Computed values

According to rev-vdW-DF2//r2SCAN+rVV10, the reaction Hf(NMe2)4 → C8H23HfN4* + H* (by C-H scission; Hf(NMe2)4 = tetrakis(dimethylamido)hafnium) at a full inhibitor layer of butylsilane (bound by SiH3(nBu) → SiC4H10* + H2; 6.3 per nm²), less one molecule per cell, on bare Ru(0001) (1.57 nm² cell) (remark: not checked against measurements; a surface atom is drawn up, over an unknown barrier; from a constrained structure, not a true saddle; the reference layer relaxed to a lower form) has a transition-state energy (relative to the separated reactants) of 5.42 eV, an activation barrier (from the adsorbed state) of 5.97 eV and a shift of the transition-state energy by the inhibitor (inhibited less uninhibited surface, each at its best site) of 8.26 eV.